formula, system, theory, remark, result
t-ZrO₂(100) on a cubic BN(110) substrate, -, r2SCAN+rVV10 with HSE06 band edges, -, barrier height for holes going from ZrO₂ to BN -1.67 eV; barrier height for electrons going from BN to ZrO₂ -1.77 eV
SrTiO₃(110) on an AgAlO₂(101̄0) substrate, -, r2SCAN+rVV10 with HSE06 band edges, -, barrier height for holes going from SrTiO₃ to AgAlO₂ -1.72 eV; barrier height for electrons going from AgAlO₂ to SrTiO₃ -1.26 eV
Pm-3m Fe4N(111) on R-3m KPrTe2(0001), -, r2SCAN+rVV10 with HSE06 band edges, this method failed a lab check: a barrier's change between two metals on one substrate; 4f levels left out, Schottky barrier to the conduction band 1.77 eV; Schottky barrier to the valence band -0.17 eV
Si(111) contacted by HfSi₂, -, DFT-r2SCAN, -, interfacial energy σ 1.24 J m-2
BaZnF₄(010) grown on PdS₂(001), -, r2SCAN+rVV10, -, separation work 0.31 J m-2; shortest film–substrate distance 2.85 angstrom; interface dipole potential step ΔV 0.14 eV
Al₀.₅₆₂₅Ga₀.₄₃₇₅As/Ge heterostructure on a (110) Ge substrate, -, HSE06+SOC, this method failed a lab check: barrier for electrons, barrier height for electrons going from Al₀.₅₆₂₅Ga₀.₄₃₇₅As to Ge -0.275 eV
Pd(001) contact on GaN(0001) with N replaced by O at the interface, incorporated dose: 1.42x10^14 at/cm2, DFT-r2SCAN, the reference site may not be converged; a lone dopant may differ; an idealized interface; this method failed its lab check on Si and Ge, dopant energy at the interface relative to that in bulk GaN -1.65 eV
AlGaAs₂(001) contacted by HfRh₃, -, DFT-r2SCAN, -, interfacial energy σ 0.32 J m-2
AuGa on 6H-SiC(000-1), -, r2SCAN with HSE06 band edges, this method failed its lab check, Schottky barrier to the conduction band 1.98 eV; Schottky barrier to the valence band 0.93 eV
Zr₃V gate on amorphous HfO₂, -, r2SCAN with HSE06 band edges, a learned potential made the glass; doubtful, Schottky barrier to the valence band 4.432 eV
Ti₂AlN(0001) grown on GaTe(201̄), -, r2SCAN+rVV10, this method failed a lab check: work of separation, separation work 2.13 J m-2
P_Si at the TiN(001)/Si(001) interface, incorporated dose: 1.35x10^14 at/cm2, DFT-r2SCAN, an idealized interface; this method failed its lab check, n-SBH shift relative to the undoped interface -0.27 eV
NdHg(100) grown on YOF(0001), -, r2SCAN+rVV10, this method failed a lab check: work of separation, separation work 0.63 J m-2
amorphous P₀.₉Tb₀.₁O₂.₄ on top of GaN, -, r2SCAN with hybrid band edges, a learned potential made the glass; 4f levels left out, hole injection barrier 0.846 eV
single-layer HfSe₂/Pd(100), -, r2SCAN+rVV10 with HSE06 band edges, "this method failed a lab check: a barrier's change between two contacts, against spectra", Schottky barrier to the conduction band 0.373 eV; Schottky barrier to the valence band 0.763 eV
Fe₃Si(111) grown on hexagonal YSi₂(112̄0), -, r2SCAN+rVV10, -, separation work 3.75 J m-2; shortest film–substrate distance 2.31 angstrom; contact potential difference Φ(Fe₃Si) − Φ(YSi₂) 0.05 eV